First-principles data

## bare (0001) surface of α-Al2O3, F atom (bonded to C; one of 2 alike) of intact adsorbed CF2, coverage 0.73 × 10¹⁴ cm⁻²
PBEsol ΔSCF on r2SCAN+rVV10 geometries results
remark: not checked against measurements; at best metastable, as a reacted form is lower; less sure, as electrons probably drifted into a level that the hole pulls down
F 1s BE shift (reference: F attached to C in CF2 vapor): -1.99 eV

## exchange reaction Ti(CH3)Cl3(g) + AlH(CH3)2(g) → TiHCl3(g) + Al(CH3)3(g)
PBE0-D3(BJ)//ωB97X-D3(BJ) results
remark: not checked against measurements
relative enthalpy ΔH of the singlet TS in step 1 of 2 at 298 K (separated reactants as zero): -15.4 kJ/mol

## baddeleyite-type HfO2, H_i-Ta_Hf pair, charge -1, spin 1/2, about C1 symmetry, nucleus: Hf with 7 O at 2.07 to 2.25 Å, 3.49 Å from the atom with the most spin
PBEsol on HSE06 geometries results
remark: hardly checked against measurements for such a metal; the isotropic part lacks core polarization
isotropic hyperfine coupling constant of ¹⁷⁷Hf: 11.4 MHz
¹⁷⁷Hf anisotropic hyperfine parameter b (A∥ = a + 2b): 0.47 MHz

## inward diffusion of N at the Al/Ir-terminated IrAl(110) surface, the most weakly bound atom of an adsorbed layer of 5.9 N atoms/nm² (3 per cell), with the others left on the surface, from its most stable site up to 2.15 Å deep to that 2.15 to 4.3 Å deep
rev-vdW-DF2 results
remark: not checked against measurements; the layer reconstructs the surface, and other reconstructions may be lower
effective barrier for the overall process, ZPE not included: 2.26 eV
barrier zero-point correction ΔZPE: 0.01 eV
pre-exponential factor at 300 °C: 5.1e+12 s⁻¹

## ordered Hf0.5Zr0.5O2 in Pc, V_O-Ga_Hf pair, polar orthorhombic phase, Hf and Zr in alternate (001) planes, charge +2, spin 1/2, on the O site with 2 Hf and 1 Zr at a mean 2.11 Å, about C1 symmetry, nucleus: O with 1 Ga at 2.01 Å, 1 Zr at 2.32 Å and 1 Hf at 2.41 Å, with the most spin
HSE06 results
isotropic hyperfine interaction with the oxygen-17 nucleus: -53.4 MHz
uniaxial hyperfine constant b of the oxygen-17 nucleus (A∥ = a + 2b): -129 MHz
¹⁷O quadrupole coupling constant: -13.6 MHz
quadrupole asymmetry parameter: 0.30
local spin population from Voronoi analysis: 0.864 electrons
integrated s spin density inside the atomic PAW sphere: 0.013 electrons

## V_O near the a-Al2O3/bixbyite-In2O3(001) interface, 4.0 Å into the amorphous Al2O3 from interface 1, at a site bonded to 3 Al, Fermi level at the VBM of bixbyite In2O3, against O2 molecules
HSE06 results
remark: one site in one model; not checked against measurements
formation energy, charge state +1: 2.69 eV
formation energy, charge state 0: 5.74 eV

## C in Fd-3m, Mo_C defect, charge +2, atom: C with 3 C at 1.47 to 1.62 Å and 1 Mo at 1.81 Å, 1.8 Å from the defect
r2SCAN ΔSCF results
remark: such values missed their lab check; one k-point can split like atoms by about 0.3 eV
binding-energy shift of the C 1s photoemission peak from its position in the defect-free material: 1.11 eV
initial-state contribution to the C 1s core-level shift relative to the perfect crystal: 1.64 eV
core-hole screening component of the carbon 1s XPS chemical shift vs. the defect-free crystal: -0.53 eV

## diamond cubic Si in Fd-3m, W_Si defect, charge -1, spin 1/2, about D2d symmetry, nucleus: Si with 3 Si at 2.35 to 2.36 Å and 1 W at 2.41 Å, 2.41 Å from the atom with the most spin, mean of 4 alike
HSE06 results
local spin population from Voronoi analysis: 0.013 electrons
integrated s spin density inside the atomic PAW sphere: -0.005 electrons
p-orbital spin population in the atom's PAW sphere: -0.013 electrons
N_d↑ − N_d↓ in the atom's PAW sphere: 0.007 electrons

## α-quartz SiO2 in P3221, Ge on Si's site next to a vacancy of O, net spin 1 μB at charge +1 and 0 μB at charge 0, in a metastable form at charge +1
DD-r2SCAN results
remark: one charge is never the lowest (negative U); such values missed their lab check
reorganisation energy λ for q = +1, starting at the q = 0 equilibrium geometry: 2.60 eV
reorganisation energy λ for q = 0, starting at the q = +1 equilibrium geometry: 3.50 eV

## bare GaAs(110), reaction InMe3 → InMe2* + Me* (dissociative adsorption), 1.35 nm² cell
ωB97M-V//r2SCAN+rVV10 results
remark: not checked against measurements
binding energy before reaction (negative if bound): -1.10 eV
product energy referenced to the separated reactants: -1.85 eV

## F-decorated V_O near the interface between amorphous HfO2 and monolayer WS2, d_int = 1.1 Å (in a-HfO2, from interface #1)
r2SCAN+rVV10 results
remark: one site in one model; the defect moves or rebonds away from this site; a lower structure may be missing; not checked against measurements
E_bind (free F atom reference, >0 = bound), E_F = E_VBM of single-layer WS2: 4.22 eV
atomic F binding energy (positive if bound), E_F at mid-gap of single-layer WS2: 5.07 eV
ΔE_b (positive if bound) vs. a free F atom, E_F = E_c of monolayer WS2: 5.93 eV

## amorphous In-Zn mixed oxide with a molar In-to-Zn ratio of 5:1, O atom (bonded to 3 In and 1 Zn; 2.65 Å from the defect) at an O vacancy with one H 4.1 Å away (charge +1; as H on metal; the missing O was bonded to 4 In; the metals nearest to the vacant site are In at 2.2 Å, In at 2.3 Å, In at 2.5 Å, In at 2.7 Å and Zn at 2.9 Å)
HSE06 on r2SCAN geometries results
remark: such values missed their lab check; a learned potential made the glass
¹⁷O NMR quadrupolar coupling parameter C_Q: -2.05 MHz